First-principles data

compound & system & theory & remark & log10 k for the surface reaction of the adsorbed reactant (k in s⁻¹, 300 °C) & log10 k for the surface reaction of the adsorbed reactant (k in s⁻¹, 400 °C) \\
\hline
(101) face of α-cristobalite (SiO2) bearing 4.9 single silanols (≡Si–OH) per square nanometre & reaction O-H* + SiH2Me2 → O-SiHMe2* + H2 (first ligand exchange), 1.63 nm² supercell & transition-state theory on HSE06-D3(BJ)//r2SCAN+rVV10 & r2SCAN+rVV10 missed its lab check on barriers & -2.1 & 0.0 \\